glassy Ga2O3, reaction Ga-O + H2 → Ga-H + H-O of one molecule with one Ga-O bond, at the saddle point of the reaction at a single typical 1.92 Å bond, target Ga 5-fold coordinated by O, leaving O 3-fold by Ga at 113° and 115° to the bond; r2SCAN+rVV10 (remark: a learned potential made the glass; reducing the cations instead may be far more favourable; a higher saddle may lie on the way); Bader atomic charge Q of the attacked gallium centre: 1.90 e; partial charge (Bader) on the leaving O: -1.27 e; Bader charge q of the attacking H from the incoming molecule: -0.32 e; AIM charge on the hydrogen atom being transferred: 0.34 e